DFT results

According to PBEsol, Σ3 [11̄0] asymmetric tilt grain boundary with (771)/(113) boundary planes in fcc Cu (remark: not checked against measurements) has a work of separation into two free surfaces of 3.44 J/m^2.